Simulation summary

With r2SCAN, we obtain for the (11-2) surface of Tc3Ni7 in C2/m (remark: on (11−2), next to Ni and Tc) an energy of H2's fragments side by side in r2SCAN of -1.29 eV.